DFT results

## monoclinic PbSeO₃ in P2₁/m
PBE+rVV10L results
reciprocal of the direction-averaged inverse hole effective mass: 2.012 m₀

## triclinic Na₆AsPS₄Se₄ in P1
revTPSS results
reciprocal of the direction-averaged inverse hole effective mass: 0.856 m₀